Simulation summary

We ran DFT (r2SCAN) on N₈PbY₇ (space group P4/mmm, no. 123) (far pair) and found that its minimum Pb–Pb separation is 4.886 Å. We ran r2SCAN+rVV10 on Ga₈N₇P (space group Cm, no. 8) and found that its theoretical largest Eg near the Fermi energy is 1.143 eV and its theoretical electronic gap between occupied and empty levels is 1.143 eV. When Br₃CuFr₄ (space group Cmmm, no. 65) is calculated with DFT (r2SCAN), the volume per atom is 52 Å³ per atom. When a (110)-oriented HgTl surface (space group Pm-3m, no. 221) (13.3 Å film) is calculated with LDA (VWN), the N(E) within ~0.2 eV of EF is 0.473 states/eV per atom.